DFT results

formula; space group; functional; remark; enthalpy of formation [eV per atom]
KAg2PTe4; I-42m; r2SCAN; -; -0.26
tetragonal SnLi2GeS4; No. 121; LDA; doubtful: it includes the strain energy of another functional's geometry; -0.88
trigonal NbV2RuN4 (niobium vanadium ruthenium nitride); No. 156; r2SCAN; -; -0.78
monoclinic CaSr2Ba3Si2Cl4; No. 5; r2SCAN; -; -1.65